Simulation summary

Task: estimate the r2SCAN+rVV10//rev-vdW-DF2 result for the reaction HCOOH* → CHOH* + O* on Rh(211) precovered with 9.4 CO per nm² (1.07 nm² cell) (remark: not checked against measurements; the slab's lower magnetic state isn't used).
Answer: energy of reaction with all species adsorbed separately 0.95 eV